Computed values

AM05 run on Pt2Pd2Ni5 in C2/m, (001) surface, 11.0 Å film finished: work function = 5.0 eV
DFT-PBEsol run on (110)-oriented Sc₄Y surface in I4/m, film 10.4 angstroms in thickness finished: work function = 3.1 eV
DFT-r2SCAN run on K2NaCuF6 in Fm-3m finished: unit-cell parameter a = 8.179 Å [lab value: a = 8.203 Å (cubic elpasolite)]
r²SCANh run on Nb₄Pb₂Sr₃O₁₅ in P3m1 finished: calculated VBM–CBM gap = 4.0 eV
DFT-PBEsol run on LaPbO2Cl in P21/m, (010) surface, 8.2 Å film finished: electron affinity χ = 1.8 eV
PBEsol+SOC run on Ni₂PtCo in I-4m2 finished: calculated VBM–CBM gap = 0.0 eV
HSE12s run on 6R-tantalum diselenide, gadolinium on the tantalum site (site 2 of 2), sublattice concentration 1/8 finished: cell spin magnetic moment = 7.978 μB, largest local magnetic moment (spin contribution) = 7.099 μB
DFT-r2SCAN run on Pt₂ScSi₂ in P4/nmm, tantalum on the scandium site, sublattice concentration 1/8 finished: unit-cell parameter a = 3.870 Å, unit-cell parameter c = 10.70 Å, average nearest-neighbor distance at the 16-coordinate dopant site = 3.147 Å, relative change in volume per atom = -0.911 %
DFT-HSE06 run on vanadium(III) oxychloride (VOCl) in Pmmn, 2D slab, 1 ML (remark: doubtful: this k-mesh is coarse for a metal) finished: ionization potential = 7.1 eV
DFT-r2SCAN run on Ni₂NbTa₃Si₄ in Cm finished: average distance between Nb and its 15 nearest neighbours = 2.903 Å, average distance between Ta and its 15 nearest neighbours = 2.901 Å
DFT-PBEsol run on Pt3PdTe8 in C2/m, P substituting for Te (site 1 of 3), 1 in 24 finished: density of electronic states g(E) within roughly 0.4 eV on either side of the Fermi level = 0.392 states/eV per atom
DFT (LDA) run on (100)-oriented Al₂BaTe₄ surface in P4/nbm, film 8.4 angstroms in thickness (remark: doubtful: it includes the strain energy of another functional's geometry) finished: specific surface energy = 0.3 J m⁻²
DFT-r2SCAN run on (110)-oriented ZnCuIr₂ surface in P4mm, film 5.7 angstroms in thickness finished: specific surface energy = 2.4 J m⁻²
DFT-PBEsol run on AlIn₆As₅Sb₂ in P1, neutral copper in an interstitial position, 28-atom cell, chemical potentials of the pure elements (remark: doubtful) finished: defect formation enthalpy ΔHf = 1.4 eV
DFT-r2SCAN run on (001)-oriented BiZr surface in P2₁3, film 5.8 angstroms in thickness finished: work function = 4.4 eV
HSEsol run on ZrCs₂Cl₄Br₂ in C2/m finished: calculated lowest direct bandgap = 4.501 eV
DFT-PBEsol run on Cu₆Au₅Pt in Immm finished: density of electronic states g(E) within roughly 0.4 eV on either side of the Fermi level = 0.266 states/eV per atom, modulus of rigidity (Hill average) = 58.46 GPa, Hill Young's modulus EH = 158.4 GPa, ν_VRH = 0.355, polycrystalline longitudinal sound velocity = 4.103 km s⁻¹, shear sound speed (polycrystalline) = 1.948 km s⁻¹
DFT-PBEsol run on Ru₂MgB₂ in P4/mbm, copper on the ruthenium site, sublattice concentration 1/12 finished: density of electronic states g(E) within roughly 0.4 eV on either side of the Fermi level = 0.337 states/eV per atom
DFT (LDA) run on (100)-oriented AgYS₂ surface in C2, film 13.3 angstroms in thickness finished: ionization potential = 6.1 eV
DFT-r2SCAN run on (110)-oriented Co₃Ir₄Ru surface in P4/mmm, film 9.3 angstroms in thickness (remark: doubtful) finished: magnetization M = 1.0 μB/atom
r²SCAN+D3(BJ) run on (100)-oriented VTlCs₂Se₄ surface in I-42m, film 12.7 angstroms in thickness finished: electron affinity χ = 3.8 eV
HSE06+D3(BJ) run on PtSe₄ in P2₁/c, 2D slab, 1 ML (remark: doubtful: it includes the strain energy of another functional's geometry) finished: E_form = 0.0 eV per atom
DFT-HSE06 run on Ga₄Au₃IrLa₂ in P-4m2 finished: density of electronic states g(E) within roughly 0.4 eV on either side of the Fermi level = 0.429 states/eV per atom
DFT-r2SCAN run on Ni₄CaO₈ in R-3m, iron on the nickel site (site 1 of 2), sublattice concentration 1/8 finished: cell spin magnetic moment = 7.974 μB, largest local magnetic moment (spin contribution) = 4.056 μB